DFT results

Tl4V2O7 (P-3m1), neutral V vacancy; r²SCAN; change in net spin moment caused by a single vacancy 1 μB
Li17Al17As4Se8S20 (P-42m), neutral Al vacancy; r²SCAN; change in net spin moment caused by a single vacancy 3 μB